Calculated properties

cubic ordered Sn0.25Si0.75C (#215), +0.5% biaxial strain in the (111) plane | MACE-MPA-0 (machine-learned potential) | E_strain: 0.765 meV/atom | mean in-plane stress σ_∥ (positive = tensile): 2.080 GPa